Simulation summary

Task: estimate the SevenNet-l3i5 (machine-learned potential) result for substitutional cobalt on the chromium site (site 2 of 2) in MoWCr2C4 (Pmm2) (1/8 substitution).
Answer: substitution energy 1.06 eV

Q: What does r²SCAN+SOC give for Mo6WTa2 (001) (C2/m) (9.8 Å slab)?
A: The average DOS within approximately ±0.2 eV of the Fermi level is 0.740 states/eV per atom.

Q: What does r²SCAN+SOC give for Mo2WTa (110) (P4/mmm) (6.7 Å slab) (remark: doubtful: it includes the strain energy of another functional's geometry)?
A: The surface formation energy is 3.27 J m⁻².

Task: estimate the PET-OMat-S (machine-learned potential) result for Zn2Ag3Mg3 (100) (Immm) (6.7 Å slab).
Answer: surface formation energy 0.87 J m⁻²

Q: What does MS-B86bl give for substitutional titanium on the silicon site in Ta2Si (I4/mcm) (1/8 substitution)?
A: The average DOS within approximately ±0.4 eV of the Fermi level is 0.718 states/eV per atom.

Task: estimate the DFT (r2SCAN) result for CuRh3Sc4 (110) (P4/mmm) (9.0 Å slab).
Answer: average DOS within approximately ±0.2 eV of the Fermi level 0.656 states/eV per atom

Q: What does hybrid DFT (HSE06) give for a neutral vacancy on the nitrogen sublattice (next to 4 Ge) in HfGe4SiN8 (R3m) (relative to the pure elements, supercell of 28 atoms) (remark: doubtful: it includes the strain energy of another functional's geometry)?
A: The defect formation enthalpy ΔHf is 3.01 eV.

Q: What does DFT (r2SCAN) give for substitutional aluminum on the zinc site in In3ZnAsTe4 (P1) (1/4 substitution)?
A: The cell parameter a is 6.224 Å, the lattice parameter b is 7.581 Å, the c lattice constant is 7.604 Å, the avg. dopant–NN distance (4 neighbors) is 2.610 Å and the relative change in volume per atom is 0.844 %.